Simulation summary

rutile GeO2, nitrogen–vacancy defect pair (N_O–Vac_O), charge 0, spin 1/2, about C2v symmetry, nucleus: Ge with 6 O at 1.87 to 1.92 Å, 5.33 Å from the atom with the most spin, mean of 4 alike | DD-PBE0 on HSE06 geometries (remark: this charge is never the stable one) | nuclear quadrupole coupling constant CQ of ⁷³Ge 18.9 MHz | site spin magnetisation (Voronoi-cell integration) 0.003 electrons